crystal & system & method & remark & initial-state ΔBE(O 1s) vs. the O mean in the defect-free film [eV] & defect-induced initial-state shift in the O 1s binding energy of the same atom [eV] \\
\hline
amorphous InGaZnO$_{4}$ (a-InGaZnO$_{4}$) & O atom (bonded to 2 In and 1 Zn; 3.59 Å from the defect) at an O vacancy holding one H (charge +1; as H on metal; the missing O was bonded to 1 In, 1 Ga and 1 Zn; nearest metals In at 1.9 Å, Ga at 2.3 Å, Zn at 2.4 Å, In at 2.8 Å and In at 3.4 Å) & r2SCAN meta-GGA & not checked against measurements; a learned potential made the glass; without the cell's charged background, about 0.2 eV higher per unit of positive charge; with the core hole its sign may differ & -0.38 & 0.14 \\